At the RPBE//rev-vdW-DF2 level, the W(CH₃)₆/H₂O₂ process for W, W(CH₃)₆(g) + 6 H₂O₂(g) → W(s) + 6 CO₂(g) + 15 H₂(g) (remark: this method missed its lab check, putting depositions too far uphill) shows a reaction energy without zero-point or thermal corrections of -16.64 eV, a ΔG_rxn (200 °C, each gas at 1 bar) of -26.92 eV, a ΔG_rxn (300 °C, each gas at 1 bar) of -28.52 eV and a ΔG_rxn (400 °C, each gas at 1 bar) of -30.13 eV.